Task: estimate the PET-MAD-S 1.6 (machine-learned potential) result for CuAlGe (space group F-43m).
Answer: G$_H$ 44.94 GPa, Hill-averaged Young's modulus 117.0 GPa, single-crystal elastic constant C11 140.7 GPa, single-crystal elastic constant C12 77.05 GPa, single-crystal elastic constant C44 56.67 GPa and isotropic Poisson ratio (VRH) 0.302

Task: estimate the DFT-PBEsol result for hexagonal ZrNi$_6$Si$_4$ (space group P-6m2).
Answer: G$_H$ 86.90 GPa, Hill-averaged Young's modulus 228.5 GPa, single-crystal elastic constant C11 307.2 GPa, single-crystal elastic constant C12 161.5 GPa, single-crystal elastic constant C13 146.8 GPa and single-crystal elastic constant C33 328.3 GPa

Q: What does PET-MAD-S 1.6 (machine-learned potential) give for triclinic Ba$_4$Au$_3$ (space group P-1)?
A: The G$_H$ is 11.24 GPa, the Hill-averaged Young's modulus is 29.02 GPa, the isotropic Poisson ratio (VRH) is 0.291, the longitudinal sound velocity v$_l$ (polycrystalline) is 2.426 km s⁻¹, the transverse acoustic velocity v$_T$ in polycrystalline form is 1.317 km s⁻¹ and the Debye temperature Θ$_D$ from the average sound velocity is 126.1 K.

Q: What does PET-OMat-S (machine-learned potential) give for NbWMn4 (space group P-3m1)?
A: The G$_H$ is 74.61 GPa, the Hill-averaged Young's modulus is 201.7 GPa, the single-crystal elastic constant C11 is 332.5 GPa, the single-crystal elastic constant C12 is 182.5 GPa, the single-crystal elastic constant C13 is 170.1 GPa and the single-crystal elastic constant C33 is 327.9 GPa.

Q: What does PET-MAD-S 1.6 (machine-learned potential) give for tetragonal Rb$_2$CdF$_4$ (space group I4/mmm)?
A: The G$_H$ is 17.94 GPa, the Hill-averaged Young's modulus is 47.33 GPa, the single-crystal elastic constant C11 is 86.71 GPa, the single-crystal elastic constant C12 is 18.25 GPa, the single-crystal elastic constant C13 is 26.24 GPa and the single-crystal elastic constant C33 is 77.76 GPa.

Task: estimate the PET-OMAD-S (machine-learned potential) result for Ba2Sr2SeTe3 (space group Cmmm).
Answer: G$_H$ 19.33 GPa, Hill-averaged Young's modulus 48.91 GPa, ω$_{max}$(Γ) of the simulation cell 138.1 cm-1, alloy formation enthalpy from the Cmmm parent compounds Ba$_4$SeTe$_3$ and Sr$_4$SeTe$_3$ 16.23 meV atom⁻¹, isotropic Poisson ratio (VRH) 0.265 and longitudinal sound velocity v$_l$ (polycrystalline) 3.458 km s⁻¹

Task: estimate the PET-MAD-S 1.6 (machine-learned potential) result for triclinic Ag$_2$SnSi$_3$As$_6$ (space group P1).
Answer: G$_H$ 24.89 GPa, Hill-averaged Young's modulus 65.41 GPa, ω$_{max}$(Γ) of the simulation cell 406.9 cm-1, alloy formation enthalpy from the Cc parent compounds AgSn$_2$As$_3$ and AgSi$_2$As$_3$ 11.03 meV atom⁻¹, isotropic Poisson ratio (VRH) 0.314 and longitudinal sound velocity v$_l$ (polycrystalline) 4.253 km s⁻¹

Task: estimate the PET-MAD-S 1.6 (machine-learned potential) result for Sc5Ti3As8 (space group Cm).
Answer: G$_H$ 59.93 GPa, Hill-averaged Young's modulus 147.5 GPa, ω$_{max}$(Γ) of the simulation cell 285.8 cm-1, alloy formation enthalpy from the P63/mmc parent compounds ScAs and TiAs 38.97 meV atom⁻¹, isotropic Poisson ratio (VRH) 0.231 and longitudinal sound velocity v$_l$ (polycrystalline) 5.770 km s⁻¹

Task: estimate the rigid-ion Morse (force field) result for tetragonal zirconium orthogermanate (ZrGeO$_4$) (space group I4$_1$/amd).
Answer: G$_H$ 73.38 GPa, Hill-averaged Young's modulus 199.3 GPa, single-crystal elastic constant C11 426.9 GPa, single-crystal elastic constant C12 164.8 GPa, single-crystal elastic constant C13 132.4 GPa and single-crystal elastic constant C33 394.2 GPa

Q: What does SevenNet-0+D3(BJ) (machine-learned potential) give for rhombohedral KNbO3 (space group R3m)?
A: The G$_H$ is 30.17 GPa, the Hill-averaged Young's modulus is 83.68 GPa, the isotropic Poisson ratio (VRH) is 0.387, the longitudinal sound velocity v$_l$ (polycrystalline) is 6.040 km s⁻¹, the transverse acoustic velocity v$_T$ in polycrystalline form is 2.595 km s⁻¹ and the Debye temperature Θ$_D$ from the average sound velocity is 368.1 K.

Task: estimate the MACE-MPA-0 (machine-learned potential) result for monoclinic Ca$_2$Hg$_2$Zn$_3$S$_7$ (space group Cm).
Answer: G$_H$ 12.83 GPa, Hill-averaged Young's modulus 35.37 GPa, ω$_{max}$(Γ) of the simulation cell 313.3 cm-1, isotropic Poisson ratio (VRH) 0.378, longitudinal sound velocity v$_l$ (polycrystalline) 3.909 km s⁻¹ and transverse acoustic velocity v$_T$ in polycrystalline form 1.733 km s⁻¹

Q: What does MACE-MPA-0 (machine-learned potential) give for monoclinic Mn$_6$InGa$_3$Al$_2$ (space group Cm) (remark: doubtful: it relaxed to a cell whose proportions differ from the given one's by over 8%)?
A: The G$_H$ is 54.66 GPa, the Hill-averaged Young's modulus is 142.7 GPa, the ω$_{max}$(Γ) of the simulation cell is 291.9 cm-1, the alloy formation enthalpy from the Cmmm parent compounds Mn$_3$Ga$_2$Al and Mn$_3$In$_2$Al is 18.47 meV atom⁻¹, the isotropic Poisson ratio (VRH) is 0.305 and the longitudinal sound velocity v$_l$ (polycrystalline) is 5.321 km s⁻¹.